* tetragonal Ge2NdNi2 (I4/mmm): GGA-PBE unit cell dimension a 4.137 Å, lattice parameter c 10.00 Å, density 7.897 g/cm^3, mean NN distance 2.546 Å; vs experiment: a = 4.115, c = 9.842 Å (CeAl2Ga2 type)
* monoclinic B3Co2Ni2 (C2/c): GGA-PBE largest local spin magnetic moment μ_spin 0.000 μ_B
* trigonal As3In6P2Sb (P31m), -3% uniaxial strain along [0001]: GFN1-xTB (tight binding) mean atomic volume 28.0 Å^3/atom
* orthorhombic FeMn3 (Pmmm): GGA-PBEsol (remark: doubtful) density 8.963 g/cm^3, mean NN distance 2.422 Å, unit cell dimension a 2.434 Å, unit cell dimension b 3.442 Å, lattice parameter c 4.879 Å, average of the 12 shortest interatomic distances from the Mn site 2.437 Å
* tetragonal FeGa3Pr (P4/mmm): GGA-PBE mean atomic volume 18.6 Å^3/atom
* hexagonal N6Nb4TaV (P-6), +2% uniaxial strain along [1-100]: LDA calculated VBM–CBM gap 0.00 eV
* monoclinic Ge3Si2Sn (Cc): GFN1-xTB (tight binding) isotropic shear modulus μ (Hill approximation) 34.02 GPa, E_Hill 88.70 GPa, Poisson's ratio (Hill) 0.304, Vickers hardness (empirical model) 5.137 GPa, polycrystalline longitudinal sound velocity 5.204 km s⁻¹, transverse elastic wave velocity in the polycrystal 2.764 km s⁻¹
* rhombohedral BaC2Hf (R3m): GGA-PBE (remark: doubtful: it includes the strain energy of another functional's geometry) formation energy per atom 0.68 eV per atom
* orthorhombic HfN6Nb5 (Cmmm): WC mean atomic volume 10.8 Å^3/atom
* bilayer Ruddlesden-Popper Mo2O7Sr3, -1% biaxial strain in the (001) plane: GGA-PBE mean atomic volume 13.6 Å^3/atom
* tetragonal Pb4Se5Sn (I4/mmm), -2% biaxial strain in the (001) plane: RPBE calculated E_g^dir 0.293 eV
* MoPd2NiGe2 (P-4m2), -0.8% biaxial strain in the (100) plane: r²SCAN lattice parameter c 6.714 Å, density 9.596 g/cm^3, ε_⊥ (normal to the (100) plane) 1.298 %